Calculated properties

Task: estimate the GGA-PBEsol result for trigonal ordered Ga0.5Al0.5N (#156) (ordering with P3m1 symmetry, 17% of pairs unlike).
Answer: energy relative to the P3m1 ordering with 33% unlike pairs -1.221 meV atom⁻¹

Q: What does WC give for trigonal Ga2AlN3 (#156) (ordering with P3m1 symmetry, 17% of pairs unlike)?
A: The energy relative to the P3m1 ordering with 33% unlike pairs is 0.057 meV atom⁻¹.

Q: What does GGA-PBEsol give for trigonal ordered Mg0.5Zn0.5O (#156) (ordering with P3m1 symmetry, 17% of pairs unlike) (remark: doubtful: it includes the strain energy of another functional's geometry)?
A: The energy relative to the P3m1 ordering with 33% unlike pairs is 2.357 meV atom⁻¹.